1. Ga2InN3 in #36: the Bethe-Salpeter equation for an X-ray absorption spectrum (on r²SCAN's bands) (remark: at one of N's 2 sites) cross-section at the first peak of the N K edge by the Bethe-Salpeter equation 2.41 Mb
2. Ti(NO3)4 in P21/c: the Bethe-Salpeter equation for an X-ray absorption spectrum (on r²SCAN's bands) (remark: at one of N's 4 sites) cross-section at the first peak of the N K edge by the Bethe-Salpeter equation 7.17 Mb
3. CsPN2 in #15: the Bethe-Salpeter equation for an X-ray absorption spectrum (on r²SCAN's bands) cross-section at the first peak of the N K edge by the Bethe-Salpeter equation 3.36 Mb
4. In2CdGeN4 in #31: the Bethe-Salpeter equation for an X-ray absorption spectrum (on r²SCAN's bands) (remark: at one of N's 3 sites) cross-section at the first peak of the N K edge by the Bethe-Salpeter equation 2.28 Mb